Calculated properties

* initially clean Pd(100) after adsorption of 6.6 Cl atoms per nm², removal of one surface atom as Pd(g), surface unit cell of 1.21 nm²: r2SCAN+rVV10 (remark: not checked against measurements; an upper bound; its electronic state is in doubt; r2SCAN+rVV10's magnetism here may be an artefact) energy of removal at the most favourable site found, using surface ligands where any are needed 4.71 eV
* α-In2Se3-prototype monolayer AlInS2Se (top to bottom S-In-Se-Al-S), reversed state with the fourfold cation uppermost, in-plane lattice held at the polar value, polar state having the fourfold cation beneath: PBEsol with spin-orbit coupling (remark: not checked against measurements) computed VBM–CBM gap 1.3 eV
* non-crystalline In-Zn oxide of metal composition In:Zn = 5:1, O atom (bonded to 2 In and 2 Zn; 3.72 Å from the defect) at interstitial H (charge +1; as a hydroxyl; nearest metals Zn at 2.3 Å, Zn at 2.3 Å, In at 2.5 Å, In at 2.6 Å and In at 2.7 Å): LAK on r2SCAN geometries (remark: such values missed their lab check; a learned potential made the glass) C_Q(¹⁷O) 1.48 MHz
* La interstitial in hydrogenated amorphous silicon carbonitride (a-SiCN:H, 39 at.% H), defect charge +1, E_F at mid-gap, mean over cells (lowest-energy site in each): PBEsol on r2SCAN geometries (remark: not checked against measurements; the glass is a bond-switching model) heat of solution relative to bulk La -0.71 eV
* non-crystalline Ga-Zn oxide of metal composition Ga:Zn = 5:1, O atom (of those within 4 Å) whose 1s level changes most at an O vacancy (charge 0): r2SCAN with half a core hole (remark: such values missed their lab check; a learned potential made the glass; some sites include a lasting rearrangement of the glass) O K-edge XAS onset energy averaged over 32 sites (at a cross section of 0.25 Mb, broadened by 1 eV, aligned to the experimental ZnO peak) 532.36 eV, photon energy at which the O K-edge absorption cross-section rises to 0.25 Mb (lowest of 32 sites, 1 eV broadening, calibrated on the experimental ZnO peak) 531.56 eV, highest site-resolved O K-edge NEXAFS onset (32 sites, threshold of 0.25 Mb, spectra broadened by 1 eV and calibrated to the experimental peak of ZnO) 533.38 eV, O K-edge NEXAFS onset scatter (1σ, N = 32 sites) 0.47 eV, O K-edge XAS onset energy averaged over the 3 sites coordinated by 2 Ga (at a cross section of 0.25 Mb, broadened by 1 eV, aligned to the experimental ZnO peak) 531.78 eV, O K-edge absorption onset averaged over the 14 sites bonded to 2 Ga and 1 Zn (0.25 Mb threshold, 1 eV broadening, calibrated to the measured ZnO peak) 532.36 eV
* reaction Ir(cod)Cp(g) + 23/5 N2H4(g) → Ir(s) + 46/5 HCN(g) + 11/2 H2(g) + 19/5 CH4(g), cod: 1,5-cyclooctadiene: RPBE//rev-vdW-DF2 (remark: this method missed its lab check, putting depositions too far uphill) reaction energy without zero-point or thermal corrections 4.00 eV, ΔG at 200 °C with each gas at 1 bar -7.48 eV, ΔG at 300 °C with each gas at 1 bar -9.42 eV, ΔG at 400 °C with each gas at 1 bar -11.37 eV
* a-In–Ga–Zn–O with cation ratio In:Ga:Zn = 1:1:2, O atom (neighbours Zn at 1.87 Å (which has 4 O), Zn at 1.90 Å (4 O), In at 2.09 Å (5 O)), defect-free, melt-quenched sample 8, broadened by 1 eV, energy scale aligned to the experimental peak of ZnO: r2SCAN with a full core hole (remark: such values missed their lab check; a learned potential made the glass) O K-edge onset energy (σ = 0.25 Mb) 531.74 eV, O K-edge XAS centroid (528–548 eV) 538.37 eV, O K-edge NEXAFS peak position (1st of 5) 533.2 eV, energy of the 2nd of 5 maxima in the oxygen K-edge X-ray absorption spectrum 536.7 eV, energy position of peak 3 of 5 in the O K-edge absorption spectrum 538.5 eV, O K-edge XAS peak position (4th of 5 peaks) 541.7 eV
* homogeneous gas-phase protolytic reaction between RhH2F4 and H2 producing RhH3F3 and HF: ωB97X-D3(BJ) (remark: a species has a lower, rearranged form; a species is a high-lying quartet, not what would really form) internuclear separation of the reacting Rh–F bond in the first reactant 1.81 Å, BO_Mayer(Rh–F) of the reacting bond in reactant 1 0.91, Rh Hirshfeld charge (first reactant) 0.77 e
* Fe 5-atom cluster supported on TiN(111) with a complete F layer occupying the next layer of N sites, most favorable adsorption geometry found, cluster unreacted with the surface: RPBE (remark: the same calculation in r2SCAN+rVV10 missed its lab check; a larger cell may hold a lower, longer shape; rests on an intact structure that is metastable against reacting with the surface; an idealized termination) energy per atom to break the cluster up completely into isolated adatoms on the surface 1.79 eV, reaction energy for cluster(N) → cluster(N−1) + isolated adatom, all adsorbed 2.82 eV, energy per metal atom referenced to the bulk phase of the metal 2.14 eV, binding energy per atom relative to free atoms (positive = bound) 2.14 eV, E_frag (3 + 2 atoms, fragments adsorbed) 3.64 eV
* monoclinic HfO2, (La_Hf–Zr_Hf) defect complex, total spin moment of 3 μB in the +2 charge state and 2 μB in the +1 charge state: HSE06 (remark: the host itself traps this carrier about as well) (+2/+1) thermodynamic transition level above the valence band edge 0.23 eV, (+2/+1) thermodynamic transition level below the conduction band edge 5.49 eV
* H interstitial in amorphous Ga-Sn-O (Ga:Sn = 1:1), averaged across sites: HISS + transition-state theory with r2SCAN prefactors (remark: a learned potential made the glass; not checked against measurements; in r2SCAN it would probably ionise first at some sites) log10 hopping rate [s⁻¹], easiest (lowest-E_a) H hop among metals, charge -1, 100 °C -4.8, log10 hopping rate [s⁻¹], easiest (lowest-E_a) H hop among metals, charge -1, 250 °C 0.2, log10 hopping rate [s⁻¹], easiest (lowest-E_a) H hop among metals, charge -1, 400 °C 3.0
* single SnTe sheet adopting the SnS crystal structure, at +4% biaxial strain, in a form that is relaxed from a start with the two planes slid opposite ways, and the metals close together between the chalcogens, on the polar form's lattice: PBEsol (remark: not checked against measurements; the gap closes, so it's sensitive to the k-mesh) energy referenced to the polar state 235.14 meV per 4-atom cell
* gaseous Mn(CF3)(CO)5⁺, doublet, cation of: pentacarbonyl(trifluoromethyl)manganese: ωB97X-D3(BJ) shortest Mn–C bond length (central atom to ligand) 1.956 Å, center-to-ligand d_max(Mn–C) 2.060 Å, min ∠C-Mn-C 84 °, ∠(C–Mn–C)_max 176 °
* hexagonal La2O3 (space group P-3m1), Sn on La's site, net spin 0 μB at charge +1 and 1 μB at charge 0, in a metastable form at charge 0: HSE06 (remark: one charge is never the lowest (negative U); one vibration describes it poorly; such values missed their lab check) electron–phonon coupling strength (Huang–Rhys factor) in charge state +1, from the geometry of charge state 0 66, energy of the effective phonon mode at charge +1, 1D configuration coordinate for the +1/0 transition 31 meV, energy of the effective phonon mode at charge 0, 1D configuration coordinate for the +1/0 transition 21 meV
* pristine (-111) facet of m-ZrO2, As atom (bonded to 3 H, and to Zr of the surface) of intact adsorbed AsH3, adsorbed at a surface density of 0.75 × 10¹⁴ per cm²: r2SCAN ΔSCF on r2SCAN+rVV10 geometries (remark: its lab check passed, but had no case like this; its calibration, in a metal, may not carry over) binding energy E_b of the arsenic 3d5/2 level with respect to the vacuum level of the surface without adsorbates (calibrated to one measured line) 48.41 eV
* β-Si3N4(10-10) termination carrying 4.5 NH2 + 4.5 NH per nm², surface N atom (bonded to 3 H and Si; donating an H bond to F, donating an H bond to N; level with the adsorbate-free surface's top heavy atom) beside intact adsorbed WF6, adsorbed at a surface density of 0.76 × 10¹⁴ per cm²: PBEsol ΔSCF on r2SCAN+rVV10 geometries (remark: its lab check passed, but had no case like this; a bond of the surface opens) binding energy E_b of the nitrogen 1s level with respect to the vacuum level of the surface without adsorbates (calibrated to one measured line) 404.53 eV, N 1s relative binding energy (substrate line set to zero) 3.06 eV